DFT results

Calculations on the 8-formula-unit perovskite BaZrO3 cell containing 1 Ba in place of Zr and 1 vacant O site (lowest in energy of the arrangements tried, cell shape and volume relaxed, space group P1) with r2SCAN+rVV10 (remark: not checked against measurements) yield a mean bond distance around Ba of 2.859 Å, a shortest Ba–ligand distance of 2.398 Å, an effective coordination number of Ba of 9.5, a maximum Ba displacement from the ideal position of 0.76 Å, a mean bond distance around Zr of 2.094 Å and a shortest Zr–ligand distance of 1.875 Å.